TiO in P-62m
functional: N12
remark: doubtful: the average over energy may be far from the value at the Fermi level itself, and can even change the other way
density of states within about 0.4 eV of the Fermi energy: 0.274 states/eV per atom

alpha-CW, Mg replacing W (Mg_W), 6.25% Mg doping
functional: HSE
density of states within about 0.4 eV of the Fermi energy: 0.202 states/eV per atom

BRh4Sc2Zn2 in I4/mmm
functional: r²SCAN
V/N: 14 Å³ per atom

Ir3Mo in P6_3/mmc, Nb replacing Mo (Nb_Mo), 25% Nb doping
functional: r²SCAN
density of states within about 0.4 eV of the Fermi energy: 0.543 states/eV per atom

F7In2K in Cmmm
functional: vdW-DF2
remark: doubtful
harmonic mean of the directional hole effective masses: 4.498 m_0

SSe5Zr3 in P31m, nanosheet, 1L
functional: HSE06+D3
average nearest-neighbor distance: 2.627 angstrom
thickness between the outermost atoms: 3.153 angstrom
lattice constant a: 6.515 angstrom

CHf4N5Ti2 in P3m1
functional: mBEEF
density of states within about 0.4 eV of the Fermi energy: 0.298 states/eV per atom

ordered Zr0.25Ti1.75C in Pm, neutral Ti vacancy defect (Vac_Ti) (site 5 of 5), 36-atom supercell, referenced to the pure elements
functional: r2SCAN+D3(BJ)-ATM
formation energy: 4.7 eV

AgAuZr6 in I4/mmm, (100)-oriented surface, t_film = 9.0 Å
functional: HSE
computed electronic band gap: 0.0 eV

wurtz-stannite CdGeLi2O4
functional: DD-PBE0
computed max. energy gap near E_F: 5.122 eV
computed E_LUMO − E_HOMO: 5.122 eV

AuCu6Mn in P-6m2, neutral Mn-on-Cu antisite (Mn_Cu) (site 1 of 2), 24-atom supercell, referenced to the pure elements
functional: HSE
remark: not the ground state; doubtful: it includes the strain energy of another functional's geometry
formation energy: 0.2 eV

FeIr5 in Cm, (010)-oriented surface, t_film = 4.1 Å
functional: HSE
magnetization M: 0.7 μB/atom

LaSiZr in P4/nmm, Nb replacing Zr (Nb_Zr), on 1 of 8 sublattice sites
functional: GGA-PBEsol
density of states within about 0.4 eV of the Fermi energy: 1.109 states/eV per atom

CuHfInPd in F-43m, (110)-oriented surface, t_film = 13.6 Å
functional: HSE
density of states within about 0.2 eV of the Fermi energy: 0.383 states/eV per atom

In4NiPd in Fmmm, Mg replacing In (Mg_In), on 1 of 16 sublattice sites
functional: HSE
substitution energy: -0.3 eV

AlAs4Cd4Ga3S4 in R3m
functional: r2SCAN+rVV10
remark: doubtful: it includes the strain energy of another functional's geometry
formation energy referenced to the R3m phases of CdGaAsS and CdAlAsS: 0.652 meV per atom

CuRhTi in I4mm, (110)-oriented surface, t_film = 11.1 Å
functional: HSE
density of states within about 0.2 eV of the Fermi energy: 0.411 states/eV per atom

BaLaO in P4/nmm
functional: GGA-PBEsol
remark: doubtful: it relaxed to a cell whose proportions differ from the given one's by over 8%
density of states within about 0.4 eV of the Fermi energy: 1.218 states/eV per atom

C2HfNTi2 in I4mm, (110)-oriented surface, t_film = 6.6 Å
functional: HSE03+SOC
remark: doubtful: it includes the strain energy of another functional's geometry
surface energy: 1.5 J/m²

NiTi2 in Cmcm, (110)-oriented surface, t_film = 8.5 Å
functional: OFR2
remark: doubtful: it includes the strain energy of another functional's geometry
surface energy: 2.2 J/m²

ordered CdTe0.5Se0.5 in P3m1
functional: r²SCAN
lattice constant a: 4.488 angstrom
unit cell dimension c: 7.344 angstrom
calculated density: 5.591 g/cm3
average nearest-neighbor distance: 2.706 angstrom
average distance from Te to its 4 nearest neighbors: 2.810 angstrom

GaIn2PSb2 in I-4m2
functional: r²SCAN
lattice constant a: 4.387 angstrom
unit cell dimension c: 18.57 angstrom

C4CuK3N4 in R3c, neutral Cu vacancy defect (Vac_Cu), 48-atom supercell, referenced to the pure elements
functional: SevenNet-0 (machine-learned potential)
formation energy: 2.2 eV

AgAu6In3 in P2_1/m, (010)-oriented surface, t_film = 4.6 Å
functional: optB86b-vdW
remark: doubtful: it includes the strain energy of another functional's geometry
surface energy: 0.8 J/m²